Calculated properties

Task: estimate the PBEsol result for Al5As2Sb3 (space group I-4m2) (+2% biaxial strain in the (001) plane).
Answer: volume 27.1 Å³/atom